First-principles data

Within BEEF-vdW, LiMgSc8Ag2Zn4 (P2/m) (remark: doubtful: it includes the strain energy of another functional's geometry) is found to have an energy of mixing from MgSc4AgZn2 and LiSc4AgZn2 in the R-3m structure of -0.277 meV/atom.